[DFT (r2SCAN)] NaHgSb (P63mc), (10-12) surface (remark: perhaps lowered by a distortion): γ_surf = 0.44 J m-2
[DFT (r2SCAN)] CuAl₂Cr₃S₈ (R3m, no. 160): density = 3.59 g cm⁻³, signed distance to the hull of all other phases (positive above) = -4 meV per atom, cohesive energy per atom = 4.33 eV/atom
[the RPA on formation and cohesion (on r²SCAN's orbitals)] HfTi3N (Pm-3m) (remark: from hcp Ti): RPA energy of formation ΔE_f = -0.678 eV/atom
[DFT (r2SCAN)] cubic Laves phase LuCo₂ (Fd3̄m, no. 227): net spin moment = 0.73 μ_B/atom
[DFT (r2SCAN)] Ti₂N (P3̄1m, no. 162): shear elastic modulus = 104 GPa, elastic modulus (E) = 267 GPa
[r²SCAN+rVV10] GeSb4Se4 (P-3m1), (0001) surface: γ_surf = 0.18 J m-2
[DFT (r2SCAN)] FeCo6Ga5 (Cmmm): bulk modulus K = 181 GPa
[r²SCAN+U] Zn₄CoO₅ (P3m1, no. 156): heat of formation = -1.61 eV/atom
[DFT (r2SCAN)] SrAg2Ge2 (I4/mmm), (101) surface: γ_surf = 0.90 J m-2
[PBEsol+DMFT at 600 K with a fixed double counting] Hf₂Co₇ (Fmmm, no. 69): magnetic-ion PDOS normalized to the total DOS at the poorer DMFT gap edge (0 when the gap is absent or determined by a wide band) = 0.00 %, DMFT average long-lived local moment per Co atom = 0.53 μB
[DFT (r2SCAN)] KCuHfS₃ (Cmcm, no. 63): reaction energy for loss of solid sulfur = 1.73 eV per S atom, weight loss as sulfur in the first decomposition step = 4.2 %
[DFT (r2SCAN)] Sc₄Pd₇Ge₆ (Im3̄m, no. 229): net spin moment = 0.00 μ_B/atom